Y6Cu6In2Ge [C2/m] by r²SCAN -> mean distance from Ge to its 2 nearest neighbours 2.758 Å, mean distance from In to its 2 nearest neighbours 2.761 Å